SiH$_{2}$I$_{2}$ on Si-terminated CoSi$_{2}$(111) with 1.3 iPr-amd nm⁻² preadsorbed (1.49 nm² cell, iPr-amd: N,N'-diisopropylacetamidinate) was studied in rev-vdW-DF2, where its q$_{Bader}$(ads) equals -0.05 e, its change in surface work function after adsorption equals 0.29 eV and its highest adsorbate normal-mode frequency (harmonic approximation) equals 2164 cm⁻¹.
the AlH(acac) fragment on mixed-terminated (Al/Ru) RuAl(110) (acac: acetylacetonate) was studied in rev-vdW-DF2, where its q$_{Bader}$(ads) equals 0.80 e, its work function change upon adsorption at one adsorbate per 1.01 nm² equals -1.28 eV and its highest adsorbate normal-mode frequency (harmonic approximation) equals 3118 cm⁻¹.
SiIN(CH$_{3}$)$_{2}$ on the mixed silicon/titanium-terminated Ti$_{5}$Si$_{3}$ (0001) surface was studied in rev-vdW-DF2 (remark: the program warned about an electronic state), where its q$_{Bader}$(ads) equals -0.87 e, its work function change upon adsorption at one adsorbate per 1.44 nm² equals -0.21 eV and its highest adsorbate normal-mode frequency (harmonic approximation) equals 3037 cm⁻¹.
Within rev-vdW-DF2, CH$_{3}$C(O)CHC(CH$_{2}$)O adsorbed on the Rh(100) surface is found to have a q$_{Bader}$(ads) of -0.91 e, a work function change upon adsorption at one adsorbate per 1.16 nm² of -0.63 eV and a highest adsorbate normal-mode frequency (harmonic approximation) of 3092 cm⁻¹.
CN adsorbed on the mixed aluminum/cobalt-terminated (110) face of CoAl already covered with 4.4 nitrogen atoms per square nanometer (0.91 nm² cell) was studied in rev-vdW-DF2, where its q$_{Bader}$(ads) equals -1.44 e, its change in surface work function after adsorption equals 0.08 eV and its highest adsorbate normal-mode frequency (harmonic approximation) equals 1545 cm⁻¹.
cyclo[CCH2CH2CHCHCH2CH2CH] adsorbed on Ir(111) precovered with 3.7 N per nm² (1.61 nm² cell) was studied in rev-vdW-DF2, where its q$_{Bader}$(ads) equals -0.12 e, its change in surface work function after adsorption equals -0.82 eV and its highest adsorbate normal-mode frequency (harmonic approximation) equals 3000 cm⁻¹.
Within r²SCAN+rVV10, the Si$_{2}$H$_{6}$/monoclinic HfO$_{2}$(001) adsorption system, bare surface (coverage 0.95 per nm², intact) (remark: the surface is metastable, as it has a lower form; at best metastable, as a reacted form is lower in r2SCAN+rVV10; a bond of the surface opens; some Bader basins are ill defined) is found to have a total Bader charge summed over the adsorbate atoms, net of nuclear charge of 0.24 e.
CoCp2 adsorbed on bare GaAs(110) (coverage 0.74 per nm², intact) was studied in r²SCAN+rVV10, where its total Bader charge summed over the adsorbate atoms, net of nuclear charge equals 0.17 e, its adsorption-induced vacuum level shift equals -1.18 eV and its modulus of the adsorbate's Hirshfeld-projected spin magnetic moment equals 0.87 Bohr magnetons.
Ni(PF$_{3}$)$_{4}$ adsorbed on the PF$_{3}$-precovered (1.8 nm⁻²), Al/Ni-terminated NiAl(110) surface (1.64 nm² cell) was studied in rev-vdW-DF2, where its q$_{Bader}$(ads) equals -0.10 e, its change in surface work function after adsorption equals -0.11 eV and its highest adsorbate normal-mode frequency (harmonic approximation) equals 896 cm⁻¹.
iPrOH adsorbed on hydroxylated bixbyite In2O3(111), with 3.4 bridging OH per nm² (coverage 0.56 per nm², intact) was studied in r²SCAN+rVV10, where its total Bader charge summed over the adsorbate atoms, net of nuclear charge equals 0.00 e and its adsorption-induced vacuum level shift equals -0.20 eV.
Within rev-vdW-DF2, CCCC(CF2)O adsorbed on Al/Cu-terminated η2-CuAl(001) (axes b < c < a) is found to have a q$_{Bader}$(ads) of -3.10 e, a work function change upon adsorption at one adsorbate per 1.23 nm² of 0.75 eV and a highest adsorbate normal-mode frequency (harmonic approximation) of 1686 cm⁻¹.
hexafluoroacetylacetone (enol) adsorbed on bare TiN(111), ending in Ti (coverage 1.08 per nm², intact) was studied in r²SCAN+rVV10 (remark: the slab's magnetism is unchecked; the slab's magnetism is probably much exaggerated; at best metastable, as a reacted form is lower in r2SCAN+rVV10), where its total Bader charge summed over the adsorbate atoms, net of nuclear charge equals -2.38 e, its Φ(with adsorbate) − Φ(without adsorbate) equals -0.17 eV and its modulus of the adsorbate's Hirshfeld-projected spin magnetic moment equals 0.14 Bohr magnetons.
C$_{2}$H$_{4}$ on the OH/H-terminated Si$_{0.5}$Ge$_{0.5}$(100) surface (OH on each dimer's Si, H on its Ge, on alternate sides of the row) (coverage 0.82 per nm², intact) was studied in r²SCAN+rVV10 (remark: one random arrangement of the alloy; at best metastable, as a reacted form is lower in r2SCAN+rVV10), where its total Bader charge summed over the adsorbate atoms, net of nuclear charge equals 0.03 e and its adsorption-induced vacuum level shift equals -0.08 eV.
Within r²SCAN+rVV10, MeOH adsorbed on AlN(10-10), with one NH2 on each top Al and one H on each top N (coverage 1.08 per nm², intact) is found to have a total Bader charge summed over the adsorbate atoms, net of nuclear charge of -0.07 e and an adsorption-induced vacuum level shift of -0.07 eV.
O$_{3}$ on unpassivated, bare Ru(10$\bar{1}$0) (coverage 1.09 per nm², intact) was studied in r²SCAN+rVV10 (remark: at best metastable, as a reacted form is lower in r2SCAN+rVV10), where its total Bader charge summed over the adsorbate atoms, net of nuclear charge equals -0.84 e and its Φ(with adsorbate) − Φ(without adsorbate) equals 0.48 eV.
Cu(CH3N(CH2)CH2CH(CH3)O)(dmap) adsorbed on Al/Cu-terminated θ-CuAl2(101) (dmap: 1-dimethylamino-2-propoxide) was studied in rev-vdW-DF2 (remark: the surface itself rearranges; some starts fell apart, so it may be short-lived), where its q$_{Bader}$(ads) equals -2.11 e, its work function change upon adsorption at one adsorbate per 1.88 nm² equals -1.14 eV and its highest adsorbate normal-mode frequency (harmonic approximation) equals 3066 cm⁻¹.
Within r²SCAN+rVV10, NF$_{3}$ adsorbate on a clean InP(110) substrate (coverage 0.68 per nm², intact) (remark: at best metastable, as a reacted form is lower in r2SCAN+rVV10) is found to have a total Bader charge summed over the adsorbate atoms, net of nuclear charge of -0.02 e and an adsorption-induced vacuum level shift of -0.12 eV.
CH3 adsorbed on Al/Sc-terminated Al3Sc(111) precovered with 2.5 (MeCp) per nm² (2.03 nm² cell) was studied in rev-vdW-DF2 (remark: the surface itself rearranges; may include a further rebuilding of the surface), where its q$_{Bader}$(ads) equals -0.76 e, its change in surface work function after adsorption equals -0.01 eV and its highest adsorbate normal-mode frequency (harmonic approximation) equals 2980 cm⁻¹.
PF$_{3}$ on the Si-terminated IrSi(011) surface (axes b < a < c) with a precoverage of 16.5 Si per nm² (1.57 nm² cell) was studied in rev-vdW-DF2, where its q$_{Bader}$(ads) equals -0.08 e, its change in surface work function after adsorption equals 0.21 eV and its highest adsorbate normal-mode frequency (harmonic approximation) equals 799 cm⁻¹.
Within rev-vdW-DF2, CH$_{3}$(ads) on C54-TiSi$_{2}$(111) (Si-term., 8.8 Br/nm² preadsorbed) (1.36 nm² cell) (remark: the surface itself rearranges; the layer rearranges into a lower form than its reference; the search may have missed a lower arrangement of the layer; may include a further rebuilding of the surface; the layer is metastable) is found to have a q$_{Bader}$(ads) of -0.55 e, a change in surface work function after adsorption of -0.14 eV and a highest adsorbate normal-mode frequency (harmonic approximation) of 3089 cm⁻¹.
HNMe2 adsorbed on β-Si3N4(0001) with 6.0 Si-H and 6.0 NH per nm² (coverage 0.67 per nm², intact) was studied in r²SCAN+rVV10, where its total Bader charge summed over the adsorbate atoms, net of nuclear charge equals 0.02 e and its adsorption-induced vacuum level shift equals -0.27 eV.
Within rev-vdW-DF2, monatomic hydrogen adsorbed on the Si-terminated (112) facet of tetragonal-phase WSi$_{2}$ after adsorption of 9.6 nitrogen atoms per square nanometer (1.24 nm² cell) (remark: the surface itself rearranges; the layer has a lower arrangement that the search missed; may include a further rebuilding of the surface) is found to have a q$_{Bader}$(ads) of -0.64 e, a change in surface work function after adsorption of -0.02 eV and a highest adsorbate normal-mode frequency (harmonic approximation) of 2168 cm⁻¹.
CH$_{3}$NC(CH$_{3}$)NC adsorbed on the Co(0001) surface was studied in rev-vdW-DF2, where its q$_{Bader}$(ads) equals -0.66 e, its work function change upon adsorption at one adsorbate per 0.85 nm² equals -1.01 eV and its highest adsorbate normal-mode frequency (harmonic approximation) equals 3067 cm⁻¹.
GeH$_{4}$ on bare h-La$_{2}$O$_{3}$(0001) (coverage 0.83 per nm², intact) was studied in r²SCAN+rVV10, where its total Bader charge summed over the adsorbate atoms, net of nuclear charge equals -0.01 e and its adsorption-induced vacuum level shift equals -0.05 eV.